According to r²SCAN, Fe3RhAs4 (Pm, monoclinic) has an elastic constant C46 of -5.5 GPa. According to r²SCAN+rVV10, NaLi2TlBr6 (R3, rhombohedral) has a density of states effective mass for electrons of 0.80 m_0, an effective density of states in the conduction band at 300 K of 1.8e+19 per cm³, a ΔE to next CB of 4.16 eV, an effective mass (holes) of 3.3 m_0, a valence band DOS mass of 9.0 m_0 and a VB effective density of states at 300 K of 6.7e+20 per cm³. At the r²SCAN level, Ca2CuTaO6 (P2_1/m, monoclinic) shows an elastic constant C11 of 205 GPa, an elastic constant C12 of 82.6 GPa, an elastic constant C13 of 103 GPa, an elastic constant C22 of 290 GPa, an elastic constant C23 of 83.1 GPa and an elastic constant C33 of 223 GPa. At the r²SCAN level, BaV2O4(SeO3)2·H2O (P2_1/c, monoclinic) shows a Ba 5p orbital occupancy per atom of 6.0, a band center ε_5p − E_VBM of occupied Ba states of -10.03 eV, a V 3d orbital occupancy per atom of 2.9, a band center ε_3d − E_VBM of occupied V states of -3.43 eV, a H 1s orbital occupancy per atom of 0.3 and a band center ε_1s − E_VBM of occupied H states of -6.72 eV. According to r²SCAN, Ti12Al3Si (Pmmm) has an average atomic basin volume of titanium from Bader analysis of 14.2 Å3, an average atomic basin volume of aluminum from Bader analysis of 23.1 Å3 and an average atomic basin volume of silicon from Bader analysis of 24.4 Å3. At the r²SCAN level, TiWB (Fmmm, orthorhombic) shows a Ti 3d projected DOS at the Fermi level (states/eV per Ti atom) of 0.94, a W 5d projected DOS at the Fermi level (states/eV per W atom) of 0.63 and a B 2p projected DOS at the Fermi level (states/eV per B atom) of 0.090. At the r²SCAN level, NbPtB (Cmcm, orthorhombic) shows an optical dielectric constant (real part, 633 nm) of 7.4 and an Im(ε) at 633 nm of 23. At the r²SCAN+U level, MnPaNpO6 (C2/c, monoclinic) shows a distance to the convex hull of 237 meV/atom, a density of 7.82 g/cm3 and a ΔE_f with SOC of -3.155 eV atom⁻¹. At the r²SCAN level, Ti2Mn2CoIrGe2 (P-4m2, tetragonal) (remark: metallic, and in good metals electrons carry most of the heat) shows a B/G of 1.82, a v_l of 6.35 km/s, a shear wave velocity of 3.58 km/s, a mean sound velocity v_m of 3.98 km/s, a Debye characteristic temperature of 508 K and a glass limit of κ_lat of 1.4 W m⁻¹ K⁻¹. At the r²SCAN level, Hf2TaB6 (P6/mmm) shows a free-carrier plasma energy without interband screening of 6.99 eV, a first (lowest) plasmon energy of 22.65 eV, a Q_LSP (−ε′/ε″) at 633 nm of 0.10, an α_s (opaque sample) of 38 %, a visible light transmission (VLT) through a 10 nm film of 31 % and a hyperbolic bandwidth of 0.00 eV. According to r²SCAN, ordered Sr0.25Ca0.75Zn (P4/mmm, tetragonal) has a Zn 3d orbital occupancy per atom of 10 and a normalized first moment of the occupied Zn 3d projected density of states about E_F of -7.17 eV. At the r²SCAN+rVV10 level, CaSnBi (Cmcm, orthorhombic) shows an ω_p of 5.70 eV, a √⟨v_F²⟩ of 8.61 ×10⁵ m/s, a ρ_0 × λ of 14.3 ×10⁻¹⁶ Ω m², a ħω_p,min of 5.21 eV, a maximum plasma frequency of 6.54 eV and a resistivity scaling figure of merit ρλ for the best axis of 11.6 ×10⁻¹⁶ Ω m².